First-principles data

r²SCAN+rVV10 gives a polar o-phase (Pca21) Hf0.5Zr0.5O2 (011) film with 8 layers of metal ions and vacuum on both sides (polar axis c, Hf and Zr in alternate planes, at +3% biaxial strain, bare, faces named by its polarization as cut) (remark: not checked against measurements; the film left that phase as it relaxed, and what it became depends on the search; the k-mesh can miss a band edge) an ionisation energy of the positively polarised face of 6.31 eV, an ionization potential of the negatively polarized surface of 6.32 eV, an E_vac − E_CBM at the positive polar face of 1.99 eV, an electron affinity of the negative polar surface of 2.00 eV and a computed energy band gap (counting any surface states) of 4.32 eV. r²SCAN+rVV10 gives a freestanding (100)-oriented antipolar Pbca ZrO2 thin film with a thickness of 6 cation layers (orientation given for a 10.1 × 5.3 × 5.1 Å bulk cell, each surface carrying 1 adsorbed HF per 27 Å²) (remark: the same calculation in HSE06 missed its lab check; sensitive to the arrangement of H; the k-mesh can miss a band edge) an IE from the bulk valence band edge (two-face mean) of 8.32 eV.